Simulation summary

## tetragonal Sc3ZrNi2 (P4/mmm, no. 123)
GGA-PBEsol results
remark: without LO-TO splitting
maximum zone-center phonon frequency (no LO-TO splitting): 255 cm^-1

## TaCr2B4 (Immm)
MN12-L results
average DOS within approximately ±0.2 eV of the Fermi level: 0.608 states/eV per atom

## Ga3AlPAs3 (Pmm2), -1.5% uniaxial strain along [100]
HSE results
longest Ga bond length in the first coordination shell: 2.462 Å
average transverse strain: 0.363 %

## tetragonal Pt2NiGa (P4/mmm, no. 123)
DFT-LDA results
magnetic moment: 0.00 Bohr magnetons per atom

## tetragonal MgIn2SiN4 (I-42m, no. 121)
r²SCAN results
average volume per atom: 12.9 A^3/atom

## monoclinic Ba4Zn2PNAs2 (Pm, no. 6), biaxially strained by -1.5% in the (001) plane, cell otherwise fixed
SevenNet-l3i5 (machine-learned potential) results
E(ε) − E(0): 2.910 meV atom⁻¹
mean biaxial stress (tension positive): -1.061 GPa

## tetragonal V3Zn2 (I4/mmm, no. 139), uniaxial [110] strain of +1.5%
r²SCAN results
average DOS within approximately ±0.2 eV of the Fermi level: 0.639 states/eV per atom
E(ε) − E(0): -0.227 meV atom⁻¹
applied uniaxial stress (σ > 0 for tension): -0.588 GPa

## tetragonal Mg3BN3 (P4/mmm, no. 123), uniaxially strained by +1.5% along [001], zero transverse strain
MS1 results
theoretical direct band gap: 0.963 eV

## monoclinic AgAuIn3 (P2/m, no. 10)
GGA-PBEsol results
E_f: -0.09 eV atom⁻¹

## Ni2Pd4Cu3In3 (P3m1), at 9 GPa
PET-OMat-S (machine-learned potential) results
average volume per atom: 14.2 A^3/atom

## rhombohedral Nb4SiC5 (R3m, no. 160), at the lattice parameters of Ge4SiC5
r²SCAN+rVV10 results
average DOS within approximately ±0.2 eV of the Fermi level: 0.566 states/eV per atom

## CeZnIn (P63/mmc)
rev-vdW-DF2 results
theoretical energy gap: 0.00 eV

## orthorhombic LaPtGa2 (Cmmm, no. 65)
LDA (VWN) results
average DOS within approximately ±0.2 eV of the Fermi level: 0.576 states/eV per atom

## Rb2Ag2HfTe4 (C2/m), -1% biaxial strain in the (001) plane
r²SCAN results
longest Hf bond length in the first coordination shell: 2.954 Å
relative change in the (001) interplanar spacing: 0.771 %

## Ti7W6O30 (P3)
GGA-PBEsol results
average volume per atom: 12.3 A^3/atom

## triclinic C18H4F4N4S4 (P-1, no. 2), at p = 4.5 GPa
r²SCAN+rVV10 results
hole effective mass (harmonic mean over directions): 1.170 mₑ

## tetragonal MgAg2SiSe4 (I-42m, no. 121)
r²SCAN results
elastic tensor component C33: 70.34 GPa
elastic tensor component C44: 18.39 GPa
Poisson's ratio (Hill): 0.373
longitudinal acoustic velocity (polycrystalline average): 3.931 km s⁻¹
transverse sound velocity vt of the polycrystalline aggregate: 1.770 km s⁻¹
Debye temperature from elastic constants: 202.9 K

## hexagonal Zn4AlGaO7 (P6_3/mmc, no. 194), (0001) biaxial strain, ε = -1.5%
GLLB-SC results
theoretical direct band gap: 3.020 eV

## tetragonal Ba2OTe (P4/nmm, no. 129), (001) biaxial strain, ε = -2%
GGA-PBEsol results
average electron effective mass: 0.34 mₑ

## hexagonal CoNiAs (P-62m, no. 189)
MACE-MPA-0 (machine-learned potential) results
average volume per atom: 12.3 A^3/atom

## rhombohedral Mn2Fe3Pt3 (R-3m, no. 166)
r²SCAN results
remark: not the ground state
average volume per atom: 14.1 A^3/atom

## rhombohedral MnZr3O8 (R-3m, no. 166)
r²SCAN+rVV10 results
remark: doubtful
hole effective mass (harmonic mean over directions): 0.970 mₑ

## rhombohedral GeSb2Te4 (R3m, no. 160)
BEEF-vdW results
average volume per atom: 34.1 A^3/atom

## ScVNO (P4/mmm), on the lattice of LuVNO
mTASK results
theoretical energy gap: 1.11 eV

## PuRh2Si2 (I4/mmm), +3% biaxial strain in the (100) plane, other dimensions held
r²SCAN results
remark: not the ground state
theoretical energy gap: 0.00 eV

## TiSe5 (Cmcm)
r²SCAN+rVV10 results
reflectivity at 589 nm: 47.80 %
589 nm refractive index: 2.515
imaginary refractive index (589 nm): 2.630
193 nm refractive index: 1.093
imaginary refractive index (193 nm): 1.450

## CoAl6 (R-3m), spins alternating (0001) planes
MS-PBEl results
average DOS within approximately ±0.4 eV of the Fermi level: 0.434 states/eV per atom
highest spin moment of any atom: 0.835 μ_B

## tetragonal Mn2FeIn3 (P4/mmm, no. 123)
GGA-PBEsol results
E_f: 0.25 eV atom⁻¹

## Nb6C5N (P-31m), -1.5% biaxial strain in the (0001) plane
GGA-PBEsol results
average DOS within approximately ±0.4 eV of the Fermi level: 0.437 states/eV per atom
E(ε) − E(0): 10.13 meV atom⁻¹
mean biaxial stress (tension positive): -9.459 GPa

## monoclinic Mg3CdHf4Ni6 (Pm, no. 6), at the lattice parameters of Mg3CdHf4Pt6
r²SCAN results
remark: doubtful: the average over energy may be far from the value at the Fermi level itself, and can even change the other way
average DOS within approximately ±0.4 eV of the Fermi level: 0.684 states/eV per atom

## monoclinic Cs2PbZn2S4 (C2/m, no. 12), (001) biaxial strain, ε = -0.8%
GGA-PBEsol results
onset of the high-absorption region (α ≥ 10/μm): 2.991 eV
reflectivity at 589 nm: 23.65 %
589 nm refractive index: 2.893
imaginary refractive index (589 nm): 0.018
193 nm refractive index: 1.986
imaginary refractive index (193 nm): 1.517

## TaSn2PtS8 (P2/m)
revTPSS results
remark: doubtful: the average over energy may be far from the value at the Fermi level itself, and can even change the other way
average DOS within approximately ±0.4 eV of the Fermi level: 0.233 states/eV per atom